Computed values

According to r²SCAN on r²SCAN+rVV10 geometries, reacted Zr(NMe2)4 (turned into C8H26N4Zr (with H2 from the slab, on O)) on OH-terminated amorphous SiO2 (4.1 OH nm⁻²) (coverage 0.69 per nm²) (remark: one small patch, and a learned potential made the glass; the surface is metastable, as it has a lower form; other products may be lower) has a shift of the vacuum level by the adsorbate (relative to the adsorbate-free surface) of -1.02 eV.
At the r²SCAN on r²SCAN+rVV10 geometries level, the reaction Ga-O + H2 → Ga-H + H-O of one molecule with one Ga-O bond in amorphous InGaZnO4 (at one 2.01 Å bond picked as typical, with the attacked Ga bonded to 5 O, and the leaving O to 2 Ga and 2 Zn at angles of 89°, 106° and 126° to the bond) (remark: not checked against measurements; a learned potential made the glass; other bonds change too; the search is unsure in glasses with a metal) shows an energy of the molecule beside the bond before it reacts (relative to the free gas and the empty glass) of 1.92 eV.